Simulation summary

HISS predicts that an Al-on-Pt substitution (4-fold site) in La₂Pt₃HfGe₄ (P4̄m2) (8.33% Al) has a density of states within about 0.4 eV of the Fermi energy of 0.224 states/eV per atom.
HSE06 predicts that a Bi-on-Ge substitution (site 1 of 3) in Ge₅Si₇ (P2) (1 in 10) has a calculated largest spacing between adjacent energy levels near the Fermi level of 0.534 eV and a calculated energy gap between occupied and unoccupied states of 0.000 eV.
MACE-MPA-0 (machine-learned potential) gives Ti₅Nb₂ (C2/c) an average volume per atom of 17.5 A^3/atom.
MS1 gives the (001) surface of YPdAl (Pnma) (3.8 Å film) a work function of 2.76 eV.